Q: What does r2SCAN meta-GGA give for amorphous Ta0.4Ba0.31Ti0.17Ge0.12O1.89 (remark: a learned potential made the glass)?
A: The static relative permittivity is 15.4.

Task: estimate the r2SCAN meta-GGA result for amorphous Te0.79Si0.21 (remark: a learned potential made the glass).
Answer: static relative permittivity 19.3